DFT results

## Cr3TeSe8 [P-3m1]
r²SCAN+rVV10 results
remark: doubtful: it includes the strain energy of another functional's geometry
energy of mixing from TeSe2 and CrSe2 in the P-3m1 structure: -0.144 meV/atom

## CrTeSe4 [P2/m]
r²SCAN+rVV10 results
remark: doubtful: it includes the strain energy of another functional's geometry
energy of mixing from TeSe2 and CrSe2 in the P-3m1 structure: -9.200 meV/atom